Calculations on YLu3S3O4 (space group Amm2) with MACE-MPA-0 (machine-learned potential) yield a G$_{VRH}$ of 37.76 GPa, an isotropic Young's modulus in the Voigt–Reuss–Hill (VRH) scheme of 99.85 GPa, a maximum zone-centre phonon frequency ω$_{max}$ of the modelled cell of 503.9 cm^-1, an energy relative to the composition-weighted average of Y$_{4}$S$_{3}$O$_{4}$ and Lu$_{4}$S$_{3}$O$_{4}$ in their Amm2 forms of 4.477 meV/atom, a VRH Poisson's ratio of 0.322 and a longitudinal sound velocity v$_{l}$ (polycrystalline) of 4.482 km s⁻¹. Calculations on a S-for-N substitution (4-fold site) in hexagonal U$_{2}$N$_{3}$ (1/18 substitution) with DFT (LDA) yield a density of electronic states g(E) within roughly 0.4 eV on either side of the Fermi level of 1.492 states/eV per atom, a spin polarisation of the electronic states near the Fermi level of 39.50 %, a cell spin magnetic moment of 15.83 μB and a largest single-site spin moment (m$_{max}$) of 1.161 μB. With DFT (r2SCAN), we obtain for ordered CsCaP$_{0.5}$As$_{0.5}$ (space group P4mm) a calculated maximum gap around the Fermi energy of 1.948 eV and a calculated E$_{LUMO}$ − E$_{HOMO}$ of 1.948 eV. Calculations on an Au-for-Pd substitution in La$_{5}$PdCu$_{2}$ (space group Fmmm) (1/4 substitution) with DFT-PBEsol yield a ΔE$_{sub}$ of -0.1 eV. With PET-OMat-S (machine-learned potential), we obtain for Nb$_{2}$Mo$_{6}$C$_{3}$N$_{5}$ (space group P3m1) a ΔE$_{f}$ of -0.4 eV atom⁻¹. With DFT-PBEsol, we obtain for the SrNi$_{4}$In$_{2}$(101) surface (space group I4/mcm) (film thickness 8.3 Å) a γ$_{surf}$ of 1.3 J m⁻². Calculations on In substituting for Pb in SrPb2Te3 (space group C2/m) (1 in 10) with r²SCAN+rVV10 yield a ΔE$_{sub}$ of 0.7 eV. With DFT-PBEsol, we obtain for Ag3La2GaO6 (space group C2/m) a reciprocal of the direction-averaged inverse hole effective mass of 1.538 m0 and a maximum zone-centre phonon frequency ω$_{max}$ of the modelled cell of 601.6 cm^-1.